hybrid DFT (HSE06) gives CdMg4S3Te2 [Imm2] a computed Eg (direct) of 2.395 eV.